Formula, Space group, System, Method, Remark, Result
Cs2GeF2Cl4, "I4/mmm, #139", "Al substituting for Ge, 1 in 4", PET-OMat-S (machine-learned potential), -, substitution energy -2.20 eV
Au3Sn2Sb2, C2/m, "(110) surface, 4.0 Å film", HSE06, doubtful: it includes the strain energy of another functional's geometry, surface formation energy 0.44 J/m^2
BaLaSi2, Cmcm, "(100) surface, 11.4 Å film", PBEsol, -, N(E) within ~0.2 eV of E_F 0.745 states/eV per atom
wolframite-type scandium tantalate, -, "Se substituting for Sc, 1 in 4", DD-r2SCANH, -, calculated energy gap between occupied and unoccupied states 2.817 eV; net spin magnetization integrated over the cell 1 μB
Ba2MgZn3Al4, "P-4m2, #115", "neutral Al self-interstitial, 30-atom cell, from the pure elements", r2SCAN, -, energy of formation 0.20 eV
TiMo3, "Fm-3m, #225", "Sc substituting for Ti, 1 in 8", r2SCAN, -, N(E) within ~0.4 eV of E_F 0.824 states/eV per atom
NbPt8, I4/mmm, "(001) surface, 3.9 Å film", r2SCAN, -, avg. NN distance r_NN 2.632 Å; film thickness (nucleus to nucleus) 2.316 Å; separation of the closest pair of atoms 2.630 Å
(10-10)-oriented Nb2RhAl3 surface, "P6_3/mmc, #194", 4.5 Å film, r2SCAN, -, calculated band gap E_g 0.00 eV
orthorhombic strontium digermanide, -, "neutral interstitial Ar atom, 24-atom cell, Ge-rich", LDA, doubtful: it includes the strain energy of another functional's geometry, energy of formation 2.86 eV
AsSeCl, -, "neutral vacant Cl site in a sheet, 36-atom cell", LDA, doubtful: the smearing may have much effect on the result, net spin magnetization integrated over the cell 0.001 μB; largest atomic spin magnetic moment 0.000 μB
(110)-oriented FePt4Zn surface, "P4/mmm, #123", 7.7 Å film, HSE06, -, work function φ 5.00 eV
ferrous pyrophosphate, -, "(010)-oriented slab, about 12 Å thick, with Sn for the outermost Fe", WC, -, largest atomic spin magnetic moment 3.524 μB
(010)-oriented HgSbTeI surface, "Cm, #8", 10.6 Å film, PBEsol, -, ionisation energy 4.89 eV
AuAl, Pnma, "(100) surface, 9.3 Å film", HSE06, -, work function φ 4.17 eV
Sc2FeS4, I41/amd, "Al substituting for Fe, 1 in 4", HISS, -, net spin magnetization integrated over the cell 11.98 μB; largest atomic spin magnetic moment 3.522 μB
Sc3Ru3Ge2Si, P-62m, -, PBEsol+DMFT, -, largest long-lived d-shell local moment in the paramagnetic state 0.043 μB; largest equal-time local magnetic moment of any d shell 1.446 μB; mass enhancement factor 1.096
Li2UMo2O10, "P-1, #2", "F substituting for O (site 4 of 5), 10% F", r2SCAN50, -, calculated energy gap between occupied and unoccupied states 4.644 eV; net spin magnetization integrated over the cell 1 μB; largest atomic spin magnetic moment 0.442 μB
MoVS4, "Cm, #8", "two-dimensional (2D) nanosheet, 2 layers", r2SCAN+D3(BJ), -, avg. NN distance r_NN 2.355 Å; thickness excluding van der Waals radii 8.986 Å; average spacing between neighboring layers 5.956 Å
PdPtGe, "P6_3mc, #186", "neutral vacant Pd site, 36-atom cell", r2SCAN, -, mean outward relaxation of the nearest neighbours around the defect -0.033 Å; maximum change in position of a host atom 0.124 Å
Zr2PS2, "R-3m, #166", "two-dimensional (2D) nanosheet, 1 layer", BEEF-vdW, -, N(E) within ~0.2 eV of E_F 0.391 states/eV per atom
Hf3Zr2S8Te2, "Cm, #8", "two-dimensional (2D) nanosheet, 1 layer", HSE06+D3, -, calculated lowest direct bandgap 0.783 eV
SnGe2Si13, P-42m, "neutral O interstitial, 32-atom cell", evGW0@r2SCAN, -, calculated width of the largest electronic gap close to E_F 0.962 eV; calculated energy gap between occupied and unoccupied states 0.962 eV
LaBiIn2O6, "Pmn2_1, #31", -, WC, doubtful: it includes the strain energy of another functional's geometry, ΔE_f -2.00 eV per atom
HfTiPd4O12, "C2/m, #12", -, PBEsol, -, effective mass of electrons 0.68 m₀
TiNb2C, P63/mmc, "(10-10) surface, 5.3 Å film", PBEsol, -, N(E) within ~0.2 eV of E_F 0.983 states/eV per atom
BiGaSe3, "P2_1/m, #11", -, HSE06, -, calculated lowest direct bandgap 1.312 eV
CaRuO4, "I4_1/amd, #141", "neutral interstitial H atom, 48-atom cell", r2SCAN+rVV10, -, net spin magnetization integrated over the cell 1 μB; largest atomic spin magnetic moment 0.891 μB
Sc8As3Te4S, R-3m, -, PBEsol, -, N(E) within ~0.4 eV of E_F 0.458 states/eV per atom
(110)-oriented Y5Ru4Ni surface, "P4/mmm, #123", 7.1 Å film, OFR2, doubtful: it includes the strain energy of another functional's geometry, surface formation energy 1.71 J/m^2
Zr2Se3Te, "C2/m, #12", "neutral vacant Te site, 36-atom cell, from the pure elements", rVV10, -, energy of formation 2.03 eV
CaTi2Ir3, "P4/mmm, #123", -, HISS, doubtful, N(E) within ~0.4 eV of E_F 0.353 states/eV per atom
NiFe, P4/nmm, "(100) surface, 3.7 Å film", PBEsol, -, work function φ 4.41 eV